Calculated properties

[r²SCAN] NaScTeSe (space group P3m1): net magnetic moment μ = 0.00 μ_B/atom